Simulation summary

rVV10 predicts that triclinic C22H24Se4 (P-1, triclinic) (remark: doubtful: the cell isn't fully relaxed) has a CBM effective mass of 4.09 m_0.
r2SCAN+D3(BJ) gives Sn4TeS7 (P3m1) a CBM effective mass of 0.44 m_0.
N12 gives monoclinic C2H8IN (C2/m, monoclinic) a CBM effective mass of 0.79 m_0.
Experimentally, unstrained CdS (P63mc) has an electron mass of 0.21 m_e (average weighted mass). LDA gives zinc-blende CdS (F-43m, cubic) (+0.75% shear strain between [110] and [001]) a CBM effective mass of 0.10 m_0.
r2SCAN+D3(BJ) predicts that C5H4O3 (P21/c) (at 2 GPa) has a CBM effective mass of 2.48 m_0.
HSE12 predicts that C9H3Cl2NO2S (C2/c) has a CBM effective mass of 4.71 m_0.
optB88-vdW predicts that triclinic C7H5Br2NO2 (P-1, triclinic) (-2% uniaxial strain along [001]) (remark: doubtful) has a CBM effective mass of 6.24 m_0.
r2SCAN+D3(BJ)-ATM predicts that monoclinic C6Br6 (P21/c, monoclinic) has a CBM effective mass of 0.64 m_0.
LDA predicts that monoclinic C5RuSe5 (C2/c, monoclinic) has a CBM effective mass of 3.07 m_0.
PBEsol+D3(BJ) predicts that trigonal ZnCd5S3Se3 (P3m1, trigonal) has a CBM effective mass of 0.08 m_0.
HSE predicts that rhombohedral CaPO3 (R-3, rhombohedral) has a CBM effective mass of 0.43 m_0.
GGA-PBEsol predicts that Cd4OS3 (Pmn21) (+3% uniaxial strain along [100], other dimensions held) has a CBM effective mass of 0.09 m_0.
r²SCAN predicts that ZrGeSi2O8 (Pm) has a CBM effective mass of 0.75 m_0.
AK13 gives monoclinic Sc2In3N5 (C2/m, monoclinic) a CBM effective mass of 0.23 m_0.
LDA gives triclinic C10H6F6N2O2 (P-1, triclinic) (at 2 GPa) a CBM effective mass of 1.86 m_0.
HSE03 gives perovskite CaRbH3 (+1.6% biaxial strain in the (001) plane) a CBM effective mass of 0.49 m_0.
r²SCAN gives triclinic W2SrBa3O6F8 (P1, triclinic) (remark: doubtful) a CBM effective mass of 1.98 m_0.
r2SCAN+rVV10 gives monoclinic RhTeCl (C2/m, monoclinic) (remark: doubtful) a CBM effective mass of 0.44 m_0.
TPSS gives trigonal Rb3Cl2Br (P-3m1, trigonal) a CBM effective mass of 0.42 m_0.
GGA-PBEsol predicts that monoclinic SnLi2GeS4 (Cm, monoclinic) (-0.5% biaxial strain in the (100) plane) has a CBM effective mass of 0.40 m_0.
GGA-PBEsol predicts that orthorhombic CdPb3S4 (Imma, orthorhombic) (remark: doubtful) has a CBM effective mass of 0.25 m_0.
HSE predicts that RhC6N6H3 (P-31m) (+2.4% biaxial strain in the (0001) plane, other dimensions held) has a CBM effective mass of 2.11 m_0.
optB88-vdW gives hexagonal HgRbNO3Cl2 (P63/mmc, hexagonal) a CBM effective mass of 1.44 m_0.
r²SCAN predicts that tetragonal Al4GaAs5 (I-4m2, tetragonal) (remark: doubtful) has a CBM effective mass of 0.33 m_0.